At the PW91 level, the (11-20) surface of Cd5SSe2Te2 [R3m] (4.5 Å film) shows a conduction band minimum below the vacuum level of 3.6 eV.

According to r²SCAN, ScGaGeSiO7 [#1] (remark: doubtful: the cell and its end members may not have kept one structure) has an enthalpy of mixing ΔH_mix from the Cm end members Sc2GeSiO7 and Ga2GeSiO7 of 6.739 meV/atom.